DFT results

At the HSE06 level, a (100) film of ScNi2B2C (about 8 Å thick (on the ordered crystal's own axes), with Cu for the outermost Ni) shows a net moment of 0.05 μB/atom.

According to LDA, a two-dimensional (2D) nanosheet of NbV3Te8 in R-3m (2 layers) has a net moment of 0.32 μB/atom.